Computed values

optPBE-vdW gives Co₃Zn₂Pb intermetallic in P3̄m1, trigonal a formation energy of 0.23 eV/atom.

r2SCAN predicts that HfFeCu4 in F-43m has a formation energy of 0.01 eV/atom.

PET-OMat-S (machine-learned potential) gives cobalt tungsten silicide (Co₂WSi₃) in P4̄m2, tetragonal (-0.8% biaxial strain in the (001) plane) an energy relative to the unstrained cell of 1.595 meV/atom and a mean in-plane stress, positive in tension of -2.348 GPa.

HSE06 gives titanium selenide (Ti₅Se₄) in I4/m, tetragonal (at 2.5 GPa) a density of states within about 0.2 eV of the Fermi level of 0.516 states/eV per atom.

CHGNet 0.3.0+D3(BJ) (machine-learned potential) gives C₄H₂₁NO₆ in P2₁/m, monoclinic (at 0.5 GPa) (remark: without LO-TO splitting) a highest zone-center phonon of 3263 cm-1.

In the lab, Bi2Te3 (R-3m) shows a smallest direct gap of 0.18 eV and a hole mass of 0.2 m_e (300 K). HISS predicts that rhombohedral Bi2Te3 in R-3m has a calculated smallest direct gap of 0.939 eV and a hole mass (harmonic mean over directions) of 0.153 m_e.

SCAN gives CaMg₃La₂Ir₄ intermetallic in C222, orthorhombic a density of states within about 0.2 eV of the Fermi level of 0.410 states/eV per atom.

optB86b-vdW predicts that barium zirconium titanium oxide (BaZrTi₂O₇) in C2, monoclinic has an electron effective mass of 2.08 m_e.

PET-OMat-S (machine-learned potential) gives ordered MnAl₁.₅Ga₁.₅ in C222, orthorhombic (+1.2% biaxial strain in the (001) plane) a volume of 14.6 Å³/atom.

HSE06 predicts that thallium indium fluoride (TlInF₆) in R3̄, rhombohedral (on the lattice of TlGaF6) (remark: doubtful) has a hole mass (harmonic mean over directions) of 1.835 m_e.

TPSS gives zinc-blende beryllium sulfide in F4̄3m, cubic (-2% biaxial strain in the (001) plane) a hole mass (harmonic mean over directions) of 0.471 m_e.

TASK gives zirconium tantalum gallium carbide (ZrTaGaC) in P6̄m2, hexagonal a density of states within about 0.4 eV of the Fermi level of 0.337 states/eV per atom.

PBEsol predicts that strontium tin titanium oxide (SrSn₃Ti₄O₁₂) in Amm2, orthorhombic (-1% uniaxial strain along [010]) has a volume of 13.0 Å³/atom.

MACE-MPA-0 (machine-learned potential) predicts that Cs₄Sn₂Cl₄IBr₃ in Amm2, orthorhombic has a formation energy of -1.61 eV/atom.

HSE06 predicts that Mn₅Si₂Al in I4/mmm, tetragonal (remark: doubtful: it relaxed to a cell whose proportions differ from the given one's by over 8%) has a formation energy of 0.05 eV/atom.

AM05 gives ScPtAu₂ intermetallic in P4/mmm, tetragonal (on the lattice of ScPtPd2) a calculated band gap of 0.00 eV.

r2SCAN+rVV10 gives TiRu₄In intermetallic in F4̄3m, cubic a volume of 15.5 Å³/atom.

BEEF-vdW predicts that C10H8N2 in P21/c (remark: doubtful) has a hole mass (harmonic mean over directions) of 7.253 m_e.

HSE06 predicts that CrTe2F in R-3m has a density of states within about 0.2 eV of the Fermi level of 0.255 states/eV per atom, a spin polarisation near the Fermi level of 64.29 % and a largest spin moment on one atom of 3.278 μB.

In experiments on MnGaGe (P4/nmm), the saturation moment per atom is 0.553 μB (Cu2Sb type). SOGGA gives manganese gallium germanide (MnGaGe) in P4/nmm, tetragonal a magnetic moment of 0.57 μB/atom.

PBEsol+D3 predicts that Li₂HgSnS₂Te₂ in P1, triclinic (remark: doubtful: it includes the strain energy of another functional's geometry) has a formation energy of -0.56 eV/atom.

HSE06+D3(BJ) gives HfZrMoSe6 in R3 a density of states within about 0.2 eV of the Fermi level of 0.179 states/eV per atom, a spin polarisation near the Fermi level of 83.84 % and a largest spin moment on one atom of 1.910 μB.

TASK gives CH3Cl in P21/c (at 4 GPa) a hole mass (harmonic mean over directions) of 1.918 m_e.

HSE03 gives Ag₈In₃Sn intermetallic in R3m, rhombohedral (on the lattice of Cu8In3Sn) a density of states within about 0.4 eV of the Fermi level of 0.195 states/eV per atom.

PBEsol gives silver cadmium indium selenide (AgCd₂InSe₄) in Cm, monoclinic a formation energy of -0.45 eV/atom.

SOGGA gives rubidium potassium sodium arsenide (RbKNaAs) in P6₃mc, hexagonal a bulk modulus of 16 GPa.

PET-MAD-S 1.6 (machine-learned potential) predicts that hexagonal lithium peroxide in P6₃/mmc, hexagonal (-4.5% biaxial strain in the (10-10) plane, other dimensions held) has an energy relative to the unstrained cell of 23.23 meV/atom and a mean in-plane stress, positive in tension of -11.73 GPa.

r2SCAN+rVV10 predicts that SbOBr (antimony oxybromide) in P4/nmm, tetragonal (+3% biaxial strain in the (001) plane) has a hole mass (harmonic mean over directions) of 0.780 m_e, an energy relative to the unstrained cell of 17.46 meV/atom and a mean in-plane stress, positive in tension of 4.613 GPa.

r2SCAN predicts that strontium bismuth oxide (Sr₂Bi₂O₇) in Imma, orthorhombic (remark: doubtful) has a hole mass (harmonic mean over directions) of 1.973 m_e.

PET-OMAD-S (machine-learned potential) predicts that Mg₂Sn₂S₃Se in R3̄m, rhombohedral has a shear modulus (Hill average) of 34.11 GPa, a Young's modulus (Hill average) of 86.57 GPa, an elastic constant C11 of 94.18 GPa, an elastic constant C12 of 36.49 GPa, an elastic constant C13 of 48.06 GPa and an elastic constant C33 of 114.7 GPa.

HISS predicts that Cu₂Co₃PtAl₂ intermetallic in Pmmm, orthorhombic (on the lattice of Ir2Co3PtAl2) has a magnetic moment of 0.71 μB/atom.

r2SCAN gives PbZn4S5 in I4/mmm a formation energy of -0.54 eV/atom.